At the mBEEF level, Sn<sub>2</sub>TiO<sub>4</sub> (P4<sub>2</sub>/mbc, tetragonal) (uniaxial strain ε = +1.5% along [110]) shows a hole conductivity effective mass (directional harmonic mean) of 0.927 m_e.
According to rVV10, C<sub>6</sub>H<sub>9</sub>N<sub>3</sub>S<sub>2</sub> (P2<sub>1</sub>, monoclinic) ((001) plane strained biaxially by -2.4%) (remark: doubtful: the cell isn't fully relaxed) has a hole conductivity effective mass (directional harmonic mean) of 3.621 m_e, a strain energy per atom of 0.837 meV/atom and a ⟨σ<sub>∥</sub>⟩ (tension positive) of -0.467 GPa.